First-principles data

compound; symmetry; system; theory; result
Ta2VC3; -; (001) film, about 14 Å thick ({110} on the underlying cubic axes); GGA-PBE; DOS within ~0.2 eV of EF 0.593 states/eV per atom
gupeiite (Fe3Si); -; (110) facet, film thickness 7.9 Å; GGA-PBEsol; "DOS within ~0.2 eV of EF 0.873 states/eV per atom; spin polarization near EF -29.77 %; maximum site-projected spin moment 2.562 Bohr magnetons"
FeCoNi; C2/m; (100) surface, 6.0 Å film; GGA-PBEsol; "DOS within ~0.2 eV of EF 0.933 states/eV per atom; spin polarization near EF -65.57 %; maximum site-projected spin moment 2.695 Bohr magnetons"
pyrite-type Bi2Pt; Pa-3; (001) facet, film thickness 10.3 Å; GGA-PBE; DOS within ~0.2 eV of EF 0.447 states/eV per atom